Calculations on the reaction O-H* + acetone → O-(acetone·H)* on amorphous SiO₂ with 4.1 OH/nm² (1.45 nm² supercell, gas pressure 10 Pa) with transition-state theory on r²SCAN+rVV10 (remark: this method missed its lab check on sticking probabilities; one patch of a glass that a learned potential made; the slab has a lower form) yield a k_B T² d ln k/dT for the reaction from the adsorbed state at 250 °C of 1.25 eV, a base-10 logarithm of the Arrhenius A factor for reaction from the adsorbed precursor state in s⁻¹ at 250 °C of 11.7, a log10[k(250 °C)/s⁻¹] for the adsorbed precursor state reacting of -0.3, a log10 of the reverse rate constant in s⁻¹ at 250 °C of 6.6 and a log10(forward TOF / s⁻¹) at 250 °C, without the back reaction of -3.1.